Calculated properties

formula, case, method, Bader charge of Ge (ground state) [e], "Bader charge of Ge (with the core hole, counting its charge) [e]"
"bare Ge(100), with buckled dimers (p(2×2))", "surface Ge atom (bonded to 3 Ge, and to Hf of the adsorbate; 0.3 Å below the adsorbate-free surface's top heavy atom) beside intact adsorbed HfCl4, coverage 0.78 per nm²", r2SCAN on r2SCAN+rVV10 geometries, -0.18, -0.47